Calculated properties

Compound & Functional & Remark & Δ$_r$E for separately adsorbed species [eV] \\
\hline
cyclo[CH$_2$CH$_2$CH$_2$CH$_2$CH]_ads → cyclo[CH$_2$CH$_2$CH$_2$CHCH]_ads + H_ads at the Al/Ir-terminated IrAl(110) surface & RPBE//rev-vdW-DF2 & not checked against measurements & -0.45 \\
elementary step AlHF* + * → AlH* + F* on Ir(111) & r²SCAN+rVV10//rev-vdW-DF2 & this method puts whole depositions too far uphill; a bond is so stretched that an adsorbate may be little more than its pieces & 2.60 \\
bond-breaking step that turns adsorbed CH$_3$CH(C)CH$_3$ into adsorbed CH$_3$C(C)CH$_3$ plus hydrogen adatom on Al/Co-terminated CoAl(110) & rev-vdW-DF2 & not checked against measurements & -0.23 \\
dissociation of adsorbed HCN into adsorbed CH and N on Hf/N-terminated HfN(100) & r²SCAN+rVV10//rev-vdW-DF2 & not checked against measurements; the program warned about an electronic state & 1.72 \\